hexagonal Ru in P63/mmc, No. 194, free-standing 2.99 nm thick (0001) film, 14 atomic planes, ordered array of 7.9 N adatoms per nm² on the upper surface by PBEsol on rescaled r2SCAN geometries (remark: not checked against measurements) => energy of adsorption per nitrogen atom from 1/2 N2, negative when bound, neglecting zero-point vibrations -0.85 eV
conversion of adsorbed C2H5 and adsorbed oxygen into adsorbed CH3CH and adsorbed OH on Rh(111) by rev-vdW-DF2 => stretched C-H bond length in the TS geometry (bond breaking) 1.50 Å, H-O separation at the saddle point for the nascent bond 1.38 Å, transition-state imaginary-mode wavenumber with immobile slab atoms, sign dropped 1519 cm^-1, net adsorbate charge at the transition state from Bader analysis -0.73 e, zero-point energy correction to the forward activation energy -0.17 eV
beta-Ga2O3 in C2/m, No. 12, vacancy-H pair (Va_O–H_i), O sublattice position coordinated by 3 Ga atoms, mean separation 1.91 Å, total spin magnetization 0 μB (charge state +3), 1 μB (charge state +2), metastable state of the +3 defect by HISS (remark: it has rearranged away from the named sites; one charge is never the lowest (negative U); the pair isn't bound at some charges; from an extrapolated curve; such values missed their lab check) => E_rel (q = +2, from the q = +3 geometry) 2.00 eV
HF adsorbed on bare RuAl(110), coverage 1.00 per nm², reacted: split into F (on Al and Ru) and H (on Ru), 1 F-H bond opened by vdW-DF2 (remark: the same calculation in r2SCAN+rVV10 missed its lab check; other products may be lower) => reaction energy for chemisorption from the gas, with reaction at the surface (negative = exothermic) -1.53 eV
monoclinic GaInO4Zn in P2/m, No. 10, N-N pair (NO–NO), Ga and Zn ordered in rows, charge +3, spin 1/2, on the O site with 2 Ga and 2 Zn at a mean 1.99 Å and the O site with 1 Ga and 3 In at a mean 2.15 Å, about Cs symmetry, nucleus: O with 2 Ga at 1.83 to 1.89 Å and 2 Zn at 2.12 to 2.13 Å, 4.02 Å from the atom with the most spin by HSE06 => ¹⁷O HFC principal value Aii (lowest in magnitude) -1.54 MHz, oxygen-17 hyperfine interaction tensor eigenvalue with the middle absolute value -1.60 MHz, largest-magnitude principal value of the ¹⁷O hyperfine tensor -10.2 MHz, core contribution to the ¹⁷O Fermi contact term 2.27 MHz
gas-phase reaction SiH3Br → SiH2 + HBr by ωB97M(2)//ωB97M-V (remark: the same calculation in ωB97M-V missed its lab check on main-group barriers; the saddle lies below the separated products) => ΔH‡_298 (single step) 296.3 kJ mol⁻¹
second transition state in the aqueous cleavage of the Si-O bond of Si(OSiH3)2F-OSiH3 (a cluster model of SiO2) by water (helped by F⁻), 3 further explicit waters, etchant at 1 mol/L, associative path; at this point: 2 H transfers by B3LYP-D4/C-PCM => Si–O distance to the leaving group 1.665 Å, modulus of the imaginary frequency ωi 612 cm^-1
glassy SiO_x at x = 1.5 (Si44O66 structural model), one H2 molecule, min.-energy site, 1 cell, d(center–nearest atom) = 3.05 Å in pristine glass, min. contact d(H···O) = 2.89 Å by r2SCAN on r2SCAN+rVV10 geometries (remark: not checked against measurements; the glass is a bond-switching model) => incorporation energy E_inc (free-gas reference, negative means bound) -0.05 eV
free pair of neutral germanium and selenium atoms, b = 0 trajectory on the lowest electronic state found, as a function of relative translational energy by scalar-relativistic Hartree-Fock (remark: not checked against measurements) => classical turning point at 1 eV 1.720 Å, classical turning point at 3 eV 1.654 Å, classical turning point at 10 eV 1.508 Å, classical turning point at 30 eV 1.304 Å, classical turning point at 100 eV 1.035 Å, classical turning point at 300 eV 0.810 Å
hydroxylated ZrO2(-111) in the monoclinic phase, with 4.5 bridging OH/nm², reaction C6H11O* + H* → C6H12O at a full inhibitor layer of 3-hexyne (bound by hexyne + H* → C6H11*; 3.0 per nm²), 1.33 nm² surface unit cell by optB88-vdW//r2SCAN+rVV10 (remark: r2SCAN+rVV10 missed its lab check on layers' densities and losses) => activation barrier 1.13 eV, reaction energy with products adsorbed 0.96 eV, E_rxn, separated final state 2.31 eV, desorption energy of the gaseous by-product 1.36 eV
C dangling bond (backed by three Si, a C adatom on the hollow site) near the interface of SiO2 on the polar faces of 4H-SiC (model 4), 0.4 Å into the amorphous SiO2 from interface 1, the Si face, (0001), of 4H-SiC against SiO2, Fermi level at the VBM of 4H-SiC, against H2 molecules by HSE06 (remark: one site in one model; not checked against measurements) => defect formation energy from the H-passivated site, charge state +1 2.22 eV, defect formation energy from the H-passivated site, charge state 0 2.39 eV, defect formation energy from the H-passivated site, charge state -1 4.48 eV
two MnP-type NiSi(010) crystals separated by 7 atomic planes of rock-salt TaN(111) with Ta termination, layers named in order from the bottom, domain matching 3:10:3 in surface cells, strain within 2.3%, close-packed rows offset in azimuth by 7° then 7° relative to the preceding layer by PBEsol + Landauer transport (remark: the same calculation in r2SCAN missed its lab check on sharp joins of pure metals; an idealized interface; a lower structure may exist) => RA product 3.40 fΩ m², electron reflection coefficient R (mean) 65.7 %, ballistic Landauer conductance per unit area 0.1932 ×10¹⁵ S/m²
4H-CSi in P63mc, No. 186, B_i migration, path: the lowest for long-range travel within one plane, charge +1 by PBEsol (remark: not checked against measurements) => barrier height for migration 1.25 eV, ΔVm (> 0 if the migration barrier rises under compression) 8.8 Å³, strain derivative of the migration barrier for biaxial strain in the (001) plane (tensile positive) -122 meV/%, minimum strain derivative of the migration barrier over orientations, uniaxial stress along [100] (tensile strain positive) -72 meV/%, (∂Em/∂ε)_max over orientations, uniaxial stress along [100], tension positive -36 meV/%
hydrogenated amorphous silicon-carbon alloy (a-SiC:H) with 42 at.% H (model composition Si40C44H60), reaction Si-CH3 + NH3 → Si-NH2 + CH4 of one molecule with one Si-CH3 bond, at one 1.89 Å bond picked as typical, with the attacked Si bonded to 4 C, and the leaving C to 3 H and 1 Si at angles of 111°, 111° and 112° to the bond, at the transition state by r2SCAN+rVV10 (remark: the glass is a bond-switching model) => q_Bader(attacked Si) 2.66 e, Bader charge on the leaving C atom -0.40 e, Bader charge q of the N from the incoming molecule -1.45 e, Bader charge on the transferred H atom 0.51 e
Si–C bond cleavage in the SiC or SiCO cluster model SiF3-CH2SiH3 by HF2⁻ in aqueous solution, 3 extra explicit H2O, [etchant] = 1 M, associative pathway by ωB97M-V/C-PCM//B3LYP-D4 (remark: this method missed its lab check) => activation free energy at 25 °C (largest rise from the reactants or any earlier minimum) 112.0 kJ mol⁻¹, log10 of the per-bond transition state theory rate in s⁻¹ at 25 °C in 1 M etchant -6.8
am-Ti37Al27C36, spin-degenerate calculation by r2SCAN (remark: not checked against measurements; a learned potential made the glass; rough, from one cell) => bulk modulus 140 GPa
free pair of neutral nickel and rubidium atoms, ΔE = E_pair − ΣE_atom, lowest electronic state identified by scalar-relativistic PBE0 (remark: not checked against measurements) => interaction potential at an internuclear distance of 0.6 Å 931.6 eV, interaction potential at an internuclear distance of 0.7 Å 536.9 eV, interaction potential at an internuclear distance of 0.8 Å 300.7 eV, interaction potential at an internuclear distance of 0.9 Å 174.6 eV, interaction potential at an internuclear distance of 1 Å 105.2 eV, interaction potential at an internuclear distance of 1.1 Å 64.84 eV
α-quartz O2Si, Mg-vacancy pair (MgSi–VO), charge -1, spin 1/2, about C1 symmetry, nucleus: O with 2 Si at 1.62 Å, 1.62 Å from the atom with the most spin by HSE06 => p-projected spin magnetization within the atom's PAW sphere 0.029 electrons
the reaction NHNH* → NHN* + H* on Mo(110) by harmonic transition-state theory on RPBE//rev-vdW-DF2 => log10(kf/s⁻¹) at 200 °C 2.6, log10(kf/s⁻¹) at 300 °C 4.5, log10(kf/s⁻¹) at 400 °C 5.9, log10 of the reverse rate coefficient in s⁻¹ per surface site at 300 °C, for unit coverages of the reacting species -0.8, reactive sticking coefficient at 300 °C (log10) 0.0
single Hf atom on freestanding 1T-PtS2 monolayer with one S vacancy in the top S layer by rev-vdW-DF2 on r2SCAN+rVV10 geometries (remark: the same calculation in r2SCAN+rVV10 missed its lab check) => transition-state energy for penetration relative to the free atom -4.49 eV, saddle-point energy for permeation through the sheet, relative to an adatom on the pristine sheet 1.03 eV
reaction 3 Mo(C6H6)2(g) + 6 SiH2Cl2(g) → Mo3Si(s) + 6 C6H6(g) + SiCl4(g) + 4 SiCl2(g) + 6 H2(g) by optB88-vdW//rev-vdW-DF2 (remark: this method missed its lab check, putting depositions too far uphill) => ZPE-uncorrected reaction energy (electronic energies only) -0.38 eV, reaction Gibbs energy at 200 °C with all gaseous species at partial pressures of 1 bar -6.01 eV, reaction Gibbs energy at 300 °C with all gaseous species at partial pressures of 1 bar -7.09 eV, reaction Gibbs energy at 400 °C with all gaseous species at partial pressures of 1 bar -8.18 eV
heavily doped SiGe (F-43m) with 1.56% substitution of Ge by P ([P] = 3.7×10²⁰ cm⁻³), non-SOC calculation, ordered alloy host at its undoped r2SCAN lattice constants, periodic neutral impurity array by r2SCAN (remark: not checked against measurements) => εF − εc 0.141 eV
rearranged bare monoclinic HfO2(001) after replacement of 8.5 O/nm² with 2 F each, reaction O(surface) + F2(g) → 2 F(surface) + 1/2 O2(g), surface unit cell of 1.05 nm² by r2SCAN+rVV10 (remark: not checked against measurements; a rebuilt layer, which a real surface needn't reach) => coverage-averaged reaction energy, 0 → this coverage -5.31 eV
cubic Cu in Fm-3m, No. 225, (3 3 -1) surface, stepped surface with (110) terraces, unreconstructed by r2SCAN+rVV10 on rescaled PBEsol geometries (remark: not checked against measurements) => surface energy σ 2.1 J/m^2